Simulation summary

At the hybrid DFT (HSE06) level, FePtGaO6 (No. 163) shows a theoretical least direct gap of 0.61 eV.
At the GW (G0W0@r2SCAN) level, Ca2CuO2Br2 (No. 139) shows a theoretical least direct gap of 2.39 eV, a quasiparticle weight at valence top of 0.68 and a quasiparticle weight at conduction bottom of 0.66.
At the hybrid DFT (HSE06) level, Ag2CdSnSe3S (No. 8) shows a theoretical least direct gap of 0.82 eV, a theoretical band gap with spin-orbit coupling of 0.78 eV and a theoretical least direct gap with spin-orbit coupling of 0.78 eV.
According to hybrid DFT (HSE06), Fr4OsO4 (No. 87) has a theoretical least direct gap of 2.17 eV.
According to hybrid DFT (HSE06), NaTl3MnCl6 (No. 167) has a theoretical least direct gap of 4.51 eV and a theoretical band gap with spin-orbit coupling of 4.31 eV.
According to hybrid DFT (HSE06), ThPu2I6 (No. 160) has a theoretical least direct gap of 0.29 eV.
At the r2SCAN+rVV10 level, Rb2CuHgBr5 (No. 36) shows a theoretical least direct gap of 0.66 eV and a theoretical band gap with spin-orbit coupling of 0.65 eV.
According to hybrid DFT (HSE06), Ca2UF8 (No. 139) has a theoretical least direct gap of 3.46 eV.
According to hybrid DFT (HSE06), Rb2ThI5Cl (No. 107) has a theoretical least direct gap of 3.71 eV, a theoretical band gap with spin-orbit coupling of 3.46 eV and a theoretical least direct gap with spin-orbit coupling of 3.46 eV.
At the hybrid DFT (HSE06) level, Ba3SiO3(PO4)(OH) (No. 5) shows a theoretical least direct gap of 6.85 eV and a theoretical band gap with spin-orbit coupling of 6.86 eV.
According to DFT (r2SCAN), K2HgCl2F2 (No. 55) has a theoretical least direct gap of 3.06 eV and a theoretical band gap with spin-orbit coupling of 3.02 eV.
At the hybrid DFT (HSE06) level, SrCeBr6 (No. 15) shows a theoretical least direct gap of 2.59 eV and a theoretical band gap with spin-orbit coupling of 2.48 eV.
According to hybrid DFT (HSE06), Sn2H3CPO3Cl2 (P-1) has a theoretical least direct gap of 4.46 eV, a theoretical band gap with spin-orbit coupling of 4.25 eV and a theoretical least direct gap with spin-orbit coupling of 4.40 eV.
At the GW (G0W0@r2SCAN) level, Ca2CrSbO6 (No. 14) shows a theoretical least direct gap of 3.25 eV, a theoretical band gap with spin-orbit coupling of 3.24 eV, a distance between the two spins' valence tops of 2.07 eV, a distance between the two spins' conduction bottoms of 0.61 eV, a quasiparticle weight at valence top of 0.72 and a quasiparticle weight at conduction bottom of 0.75.
At the hybrid DFT (HSE06) level, SmBiW2O9 (No. 62) (remark: 4f levels left out) shows a theoretical least direct gap of 4.52 eV, a theoretical band gap with spin-orbit coupling of 4.24 eV and a theoretical least direct gap with spin-orbit coupling of 4.31 eV.
According to hybrid DFT (HSE06), DyPaS4 (No. 10) (remark: 4f levels left out) has a theoretical least direct gap of 2.63 eV, a theoretical band gap with spin-orbit coupling of 2.16 eV and a theoretical least direct gap with spin-orbit coupling of 2.42 eV.
At the r2SCAN+rVV10 level, C11H4O3S2 (No. 4) shows a theoretical least direct gap of 1.25 eV.
At the hybrid DFT (HSE06) level, C4H6FKN2O6S (No. 2) shows a theoretical least direct gap of 5.72 eV and a theoretical band gap with spin-orbit coupling of 5.70 eV.
According to r2SCAN+rVV10, GdDyH2Br4 (No. 187) (remark: 4f levels left out) has a theoretical least direct gap of 3.31 eV.
According to hybrid DFT (HSE06), C11H13N5 (P-1) has a theoretical least direct gap of 5.26 eV and a theoretical band gap with spin-orbit coupling of 5.24 eV.
According to hybrid DFT (HSE06), Ba4TiIrO8 (Cmmm) has a theoretical least direct gap of 1.40 eV.
According to hybrid DFT (HSE06), C6H7K2NO9S (No. 2) has a theoretical least direct gap of 2.74 eV and a theoretical band gap with spin-orbit coupling of 2.74 eV.
According to hybrid DFT (HSE06), Cs2Hg2UTe4 (No. 10) has a theoretical least direct gap of 1.59 eV.
According to r2SCAN+rVV10, Cs6HCl3F2 (No. 12) has a theoretical least direct gap of 3.86 eV.
According to hybrid DFT (HSE06), C16H10BrNO3 (P-1) has a theoretical least direct gap of 2.84 eV and a theoretical band gap with spin-orbit coupling of 2.71 eV.
At the hybrid DFT (HSE06) level, FrSnSb (P63mc) shows a theoretical least direct gap of 0.51 eV, a theoretical band gap with spin-orbit coupling of 0.25 eV and a theoretical least direct gap with spin-orbit coupling of 0.28 eV.
According to hybrid DFT (HSE06), CsCl-type cesium fluoride (No. 221) has a theoretical least direct gap of 7.99 eV and a theoretical band gap with spin-orbit coupling of 7.93 eV. In the lab, CsF (rock salt, Fm-3m) shows a band gap of 9.8 eV (mostly low-temperature values).
According to r2SCAN+rVV10, Rb3K2InCl6 (No. 12) has a theoretical least direct gap of 3.76 eV.
According to DFT (r2SCAN), ThCdAsN (No. 166) has a theoretical least direct gap of 0.94 eV and a theoretical band gap with spin-orbit coupling of 0.68 eV.
According to hybrid DFT (HSE06), Cs2NaIF6 (No. 2) has a theoretical least direct gap of 5.01 eV, a theoretical band gap with spin-orbit coupling of 4.84 eV and a theoretical least direct gap with spin-orbit coupling of 4.94 eV.
According to hybrid DFT (HSE06), Sr2ZnTiS5 (No. 36) has a theoretical least direct gap of 1.28 eV and a theoretical band gap with spin-orbit coupling of 1.27 eV.
At the hybrid DFT (HSE06) level, Tl2Ca3F8 (No. 12) shows a theoretical least direct gap of 5.98 eV, a theoretical band gap with spin-orbit coupling of 5.64 eV and a theoretical least direct gap with spin-orbit coupling of 5.77 eV.